DFT (LDA) predicts that FeV2O4 (Fd-3m) has a DOS within ~0.4 eV of E_F of 0.860 states/eV per atom and a maximum site-projected spin moment of 3.257 μ_B.
optB88-vdW gives a neutral Pd_In center in In4Pd2Rh (I4/mmm, No. 139) (cell size N_atoms = 28) a DOS within ~0.4 eV of E_F of 0.456 states/eV per atom.
DFT (r2SCAN) predicts that a neutral Nb-on-Ta antisite in TaNb5C3 (R3) (36-atom cell) (remark: doubtful: the average over energy may be far from the value at the Fermi level itself, and can even change the other way) has a DOS within ~0.4 eV of E_F of 0.380 states/eV per atom.
DFT (r2SCAN) gives a neutral Zn_Sc center (next to 1 Ni, 6 Sc and 7 Zn) in Zn5NiSc6 (Cmmm, No. 65) (cell size N_atoms = 36) a DOS within ~0.4 eV of E_F of 0.654 states/eV per atom.
BLYP predicts that Li substituting for Zn (next to 1 Pd and 2 Zn) in Ba3Pd2Zn4 (C2/m) (1 in 12) has a DOS within ~0.4 eV of E_F of 0.589 states/eV per atom.
DFT (r2SCAN) gives Ni4Pt4Ge5Si3 (Cm, No. 8) a DOS within ~0.4 eV of E_F of 0.307 states/eV per atom.
DFT (r2SCAN) predicts that a neutral Cu-on-S antisite in BaCu3S3 (Pm-3n) (28-atom cell) has a DOS within ~0.4 eV of E_F of 0.300 states/eV per atom.
DFT-PBEsol gives ordered Ta2.5Nb0.5Cd2 (Cmmm, No. 65) a DOS within ~0.4 eV of E_F of 0.545 states/eV per atom and a mixing energy relative to Ta3Cd2 and Nb3Cd2 in the I4/mmm structure of 1.468 meV atom⁻¹.
DFT (r2SCAN) predicts that a neutral P_Al center (6-fold site) in Al5Ba5P (P-6m2, No. 187) (cell size N_atoms = 44) has a DOS within ~0.4 eV of E_F of 0.416 states/eV per atom.
hybrid DFT (HSE06) predicts that a Ti_Sc center in AlNb2Sc (P4/mmm, No. 123) (site fraction 1/8) has a DOS within ~0.4 eV of E_F of 0.632 states/eV per atom.
vdW-DF gives a Ca_V center in spinel V2MgO4 (Fd-3m, No. 227) (Ca doping level: 25%) (remark: not the ground state) a DOS within ~0.4 eV of E_F of 0.499 states/eV per atom, a spin polarization around the Fermi energy of 98.54 %, a net magnetic moment of the simulation cell (spin only) of 5 μ_B and a maximum site-projected spin moment of 1.541 μ_B.
HISS gives Ni9Si2Sb (P4/mmm, No. 123) a DOS within ~0.4 eV of E_F of 0.263 states/eV per atom, a G_VRH of 104.6 GPa, a VRH-averaged elastic modulus E of 272.6 GPa, a C11 of 346.0 GPa, a C12 of 166.9 GPa and a C13 of 179.3 GPa.
TM gives a W_Mo center (site 3 of 3) in CrMo7N8 (P3m1, No. 156) (site fraction 1/14) a DOS within ~0.4 eV of E_F of 0.412 states/eV per atom.
DFT-PBEsol gives a Zn_Cu center in stannite-type CoCu2GeS4 (site fraction 1/8) (remark: not the ground state; doubtful: the moment doesn't fit the electron count, so bands are partly filled on this k-mesh) a DOS within ~0.4 eV of E_F of 0.462 states/eV per atom, a spin polarization around the Fermi energy of -49.92 %, a net magnetic moment of the simulation cell (spin only) of 10.1 μ_B and a maximum site-projected spin moment of 1.783 μ_B.
DFT (r2SCAN) predicts that a neutral V_Si center (site 2 of 5) in Si5C (P-3m1, No. 164) (cell size N_atoms = 36) has a DOS within ~0.4 eV of E_F of 0.145 states/eV per atom.
AM05 gives a neutral La vacancy in LaZnAl2Si (I4mm) (25-atom cell) a DOS within ~0.4 eV of E_F of 0.425 states/eV per atom.
DFT (r2SCAN) predicts that FeCuMnGe3 (Imma, No. 74) has a DOS within ~0.4 eV of E_F of 0.531 states/eV per atom, a spin polarization around the Fermi energy of 0.99 %, a maximum site-projected spin moment of 2.875 μ_B and a mixing energy relative to Mn2FeGe3 and Cu2FeGe3 in the Cmmm structure of 23.39 meV atom⁻¹.
DFT-PBEsol gives a Mo_In center in L12 InPt3 (site fraction 1/8) a DOS within ~0.4 eV of E_F of 0.587 states/eV per atom.
DFT-PBEsol gives a Mo_Mn center in Au7Mn (C2/m, No. 12) (site fraction 1/4) a DOS within ~0.4 eV of E_F of 0.388 states/eV per atom, a spin polarization around the Fermi energy of -8.99 %, a net magnetic moment of the simulation cell (spin only) of 13.97 μ_B and a maximum site-projected spin moment of 4.124 μ_B.
SOGGA11 predicts that Co5Cr2V (I4/mmm, No. 139) has a DOS within ~0.4 eV of E_F of 1.303 states/eV per atom.
TASK predicts that a Zn_Pd center in PdCoY2C (P4/mmm, No. 123) (site fraction 1/6) has a DOS within ~0.4 eV of E_F of 0.404 states/eV per atom.
rev-vdW-DF2 gives TiSn3S4Te4 (C2) a DOS within ~0.4 eV of E_F of 0.420 states/eV per atom.
r2SCAN+D3(BJ)+SOC predicts that a Si_Ge center in V6GeSb (Pm-3, No. 200) (site fraction 1/4) has a DOS within ~0.4 eV of E_F of 1.047 states/eV per atom.
hybrid DFT (HSE06) predicts that a F_N center in La3B2N4 (Immm, No. 71) (site fraction 1/16) has a DOS within ~0.4 eV of E_F of 0.129 states/eV per atom.
DFT-PBEsol predicts that Ga substituting for Al in BaZn2AlSn (I4mm) (1 in 5) has a DOS within ~0.4 eV of E_F of 0.332 states/eV per atom.
N12 gives ZnFe2Hf2 (P4/mbm, No. 127) a DOS within ~0.4 eV of E_F of 1.105 states/eV per atom, a spin polarization around the Fermi energy of -13.21 % and a maximum site-projected spin moment of 1.085 μ_B.
vdW-DF2 gives a Mn_Co center (next to 4 Co and 8 Ni) in Ni4Co3W (I4/mmm, No. 139) (site fraction 1/12) a DOS within ~0.4 eV of E_F of 1.131 states/eV per atom, a spin polarization around the Fermi energy of -26.01 %, a net magnetic moment of the simulation cell (spin only) of 17.75 μ_B and a maximum site-projected spin moment of 3.070 μ_B.
hybrid DFT (HSE06) predicts that a neutral Ti vacancy (5-fold site) in Ti5As3 (P63/mcm) (32-atom cell) has a DOS within ~0.4 eV of E_F of 0.525 states/eV per atom.
DFT-PBEsol predicts that NpS2 (P4/nmm, No. 129) has a DOS within ~0.4 eV of E_F of 1.881 states/eV per atom, a spin polarization around the Fermi energy of 84.84 % and a maximum site-projected spin moment of 3.255 μ_B.
r2SCAN+SOC gives a neutral V_Ta center (15-fold site) in Rh3Ta4 (P6/mmm, No. 191) (cell size N_atoms = 28) a DOS within ~0.4 eV of E_F of 0.690 states/eV per atom.
HISS gives a Nb_Pt center in B20 AlPt (site fraction 1/16) a DOS within ~0.4 eV of E_F of 0.230 states/eV per atom.
HISS predicts that a neutral V_Mo center (site 1 of 2) in a sheet of Mo2TaS6 (cell size N_atoms = 27) has a DOS within ~0.4 eV of E_F of 0.323 states/eV per atom.